Simulation summary

According to transition-state theory on rev-vdW-DF2//r2SCAN+rVV10 (no better than guessing on published processes), the initial uptake of MoCl5 after the inhibitor aniline (100 Pa; a full layer wherever it stays) on bare TiN(100) versus amorphous SiO2 with 4.1 OH per nm² (precursor at 10 Pa) (remark: this method missed its lab check on sticking probabilities; first steps on ideal surfaces, not a film's selectivity; one patch of a glass that a learned potential made; the limits are for a further step that takes 1 s or no time; the slab has a lower form; this approach missed its lab check on selectivity; uptake on SiO2 may be too low; uptake on TiN(100) is rough) has a lower limit of log10 of the uptake rate on TiN(100) over that on SiO2 (400 °C) of -9.1, a lower limit of log10 of the uptake rate on TiN(100) over that on SiO2 (550 °C) of -10.2, a upper limit of log10 of the uptake rate on TiN(100) over that on SiO2 (400 °C) of -7.7 and a upper limit of log10 of the uptake rate on TiN(100) over that on SiO2 (550 °C) of -6.4. At the HSE06-D3(BJ)//r2SCAN+rVV10 level, TiBr4 adsorbed on a full inhibitor layer of (dimethylamino)trimethylsilane (bound by SiMe3(NMe2) + H* → SiC3H9* + C2H7N; 0.7 per nm²) on amorphous SiO2 with a methylated surface, used as a model of SiOCH, having 2.8 Si-CH3 and 1.4 OH per square nanometer (1.45 nm² cell) (remark: not checked against measurements; one patch of a glass that a learned potential made; the slab may have a lower form) shows a molecular adsorption energy (negative if bound) of -0.75 eV.